Compound	Space group	Case	Method	Result
(110)-oriented Ba3LaAg4 surface	P4/mmm, No. 123	11.1 Å thick	MACE-MPA-0 (machine-learned potential)	surface energy γ 0.40 J m-2
ZrNi5B2	Immm	(100) surface, 8.4 Å film	HSE06	E_vac − E_F 4.36 eV
MgRh4In3	I4/mmm, No. 139	Tl_{In} defect (site 1 of 2), Tl doping level: 8.33%	vdW-DF-cx	electronic DOS in a window of about ±0.4 eV centered on the Fermi energy 0.281 states/eV per atom
MgZr3N4	I4/mmm, No. 139	-	HISS	electronic DOS in a window of about ±0.2 eV centered on the Fermi energy 0.180 states/eV per atom